## tetragonal In2P4SnZn in I-42m, No. 121, temperature: 300, mass of: Zn, mass: 40.0
Boltzmann equation in r2SCAN+rVV10, with Zn's mass set to 40 results
share of the lattice thermal conductivity that is tunnelling between modes at 300 K by the Boltzmann equation in r2SCAN, with one element's mass changed: 0.14 %
share of the heat-carrying phonons' scattering that is by four-phonon collisions at 300 K by the Boltzmann equation in r2SCAN, with one element's mass changed: 26.3 %
free path beyond which half of the heat is carried at 300 K by the Boltzmann equation in r2SCAN, with one element's mass changed: 488.4 nm
lattice thermal conductivity along a at 300 K by the Boltzmann equation in r2SCAN, with one element's mass changed: 38.38 W/(m K)
lattice thermal conductivity along b at 300 K by the Boltzmann equation in r2SCAN, with one element's mass changed: 38.38 W/(m K)
lattice thermal conductivity along c at 300 K by the Boltzmann equation in r2SCAN, with one element's mass changed: 38.49 W/(m K)

## trigonal Sc2TeO6 (scandium tellurate) in P321, No. 150, temperature: 300, mass of: Te, mass: 45.0
Boltzmann equation in r2SCAN, with Te's mass set to 45 results
share of the lattice thermal conductivity that is tunnelling between modes at 300 K by the Boltzmann equation in r2SCAN, with one element's mass changed: 8.14 %
share of the heat-carrying phonons' scattering that is by four-phonon collisions at 300 K by the Boltzmann equation in r2SCAN, with one element's mass changed: 2.4 %
free path beyond which half of the heat is carried at 300 K by the Boltzmann equation in r2SCAN, with one element's mass changed: 55.9 nm
lattice thermal conductivity along a at 300 K by the Boltzmann equation in r2SCAN, with one element's mass changed: 7.30 W/(m K)
lattice thermal conductivity along b at 300 K by the Boltzmann equation in r2SCAN, with one element's mass changed: 7.30 W/(m K)
lattice thermal conductivity along c at 300 K by the Boltzmann equation in r2SCAN, with one element's mass changed: 8.01 W/(m K)

## rhombohedral O6SbScZn2 in R3, No. 146, temperature: 300, mass of: Zn, mass: 24.3
Boltzmann equation in r2SCAN, with Zn's mass set to 24.3 results
share of the lattice thermal conductivity that is tunnelling between modes at 300 K by the Boltzmann equation in r2SCAN, with one element's mass changed: 9.15 %
share of the heat-carrying phonons' scattering that is by four-phonon collisions at 300 K by the Boltzmann equation in r2SCAN, with one element's mass changed: 12.9 %
free path beyond which half of the heat is carried at 300 K by the Boltzmann equation in r2SCAN, with one element's mass changed: 36.1 nm
lattice thermal conductivity along a at 300 K by the Boltzmann equation in r2SCAN, with one element's mass changed: 6.09 W/(m K)
lattice thermal conductivity along b at 300 K by the Boltzmann equation in r2SCAN, with one element's mass changed: 6.09 W/(m K)
lattice thermal conductivity along c at 300 K by the Boltzmann equation in r2SCAN, with one element's mass changed: 5.67 W/(m K)

## tetragonal AuCdCuSiTe4 in I-4, No. 82, temperature: 300, mass of: Au, mass: 107.9
Boltzmann equation in r2SCAN+rVV10, with Au's mass set to 107.9 results
share of the lattice thermal conductivity that is tunnelling between modes at 300 K by the Boltzmann equation in r2SCAN, with one element's mass changed: 15.40 %
share of the heat-carrying phonons' scattering that is by four-phonon collisions at 300 K by the Boltzmann equation in r2SCAN, with one element's mass changed: 28.5 %
free path beyond which half of the heat is carried at 300 K by the Boltzmann equation in r2SCAN, with one element's mass changed: 11.2 nm
lattice thermal conductivity along a at 300 K by the Boltzmann equation in r2SCAN, with one element's mass changed: 0.78 W/(m K)
lattice thermal conductivity along b at 300 K by the Boltzmann equation in r2SCAN, with one element's mass changed: 0.78 W/(m K)
lattice thermal conductivity along c at 300 K by the Boltzmann equation in r2SCAN, with one element's mass changed: 0.59 W/(m K)